Calculated properties

We ran DFT (r2SCAN) on Y3ZrAs4 (Cmmm) and found that its K$_0$ is 92 GPa. We ran DFT (r2SCAN) on Zr2Ni9Ga (P4/mmm) and found that its K$_0$ is 192 GPa.